Computed values

PET-MAD-S 1.6 (machine-learned potential) run on aluminum (Al) in P31m, neutral Al vacancy (site 1 of 4), 54-atom cell, from the pure elements finished: defect formation enthalpy ΔHf = 0.6 eV
r2SCAN meta-GGA run on Cs₂AsTe₃ in P2₁/c, neutral Cs self-interstitial, 24-atom cell, from the pure elements finished: defect formation enthalpy ΔHf = -0.3 eV
PBE0@PBE run on ordered Zn₀.₂₅Cd₀.₇₅Se in P4̄3m, neutral Cd antisite on the Zn site, 32-atom cell finished: theoretical max. energy gap near EF = 2.183 eV, theoretical ε(lowest unoccupied) − ε(highest occupied) = 2.183 eV
vdW-DF-cx run on V₄MnAl intermetallic in P4/mmm, Zr-on-vanadium substitution (next to 4 Al, 1 Mn and 9 V), 1 in 16 finished: electronic DOS in a window of about ±0.4 eV centered on the Fermi energy = 1.063 states/eV per atom
HSEsol run on CdHg2SeTe2 in I-4m2, V substituting for Cd, 1 in 5 finished: theoretical ε(lowest unoccupied) − ε(highest occupied) = 0.078 eV, total magnetic moment per cell = 2.999 μ_B, maximum atom-resolved spin moment = 2.642 μ_B
MS-B86bl run on Sc₃Sb₂Te in P6₃/mmc finished: electronic DOS in a window of about ±0.4 eV centered on the Fermi energy = 0.381 states/eV per atom
r²SCAN+D3(BJ)-ATM run on Fr4ClBr3 in Pm-3m, neutral Br vacancy, 32-atom cell finished: total magnetic moment per cell = 1 μ_B, maximum atom-resolved spin moment = 0.024 μ_B
r2SCAN meta-GGA run on vanadium tungsten boride (V₃WB₈) in P6/mmm finished: atomic volume = 8 Å3/atom
r2SCAN meta-GGA run on zirconium iron osmium boride (ZrFeOs₂B₂) in Cmmm finished: total magnetic moment per atom = 0.4 μ_B/atom
r2SCAN meta-GGA run on ScSi₂NbO₈ in I4̄, Bi-on-Si substitution (site 2 of 2), 1 in 4 finished: unit cell dimension c = 10.69 Å, mean distance between the dopant and its 4 nearest neighbours = 2.165 Å, relative variation of the volume per atom = 9.214 %
PET-OMat-S (machine-learned potential) run on zirconium tungsten molybdenum nitride (ZrW₂MoN₂) in P4mm finished: bulk elastic modulus = 224 GPa
DFT (PBEsol) run on Cu₄Ac₄O₄SeS₃ in I4mm finished: atomic volume = 18 Å3/atom